In$_{3}$Co$_{2}$Ni [P4/mmm] / HSE06 / theoretical band gap E$_{g}$: 0.00 eV
ZnPt$_{3}$Sc$_{2}$ [P$\bar{3}$m1] / HSE06 / theoretical band gap E$_{g}$: 0.00 eV
AuCu3 [Pmm2] / HSE06 / theoretical band gap E$_{g}$: 0.00 eV; vs measured: AuCu3 (Fm-3m): band gap 0 eV (a metal, no gap)
GaBAs$_{2}$ [R3m] / HSE06 / theoretical band gap E$_{g}$: 1.04 eV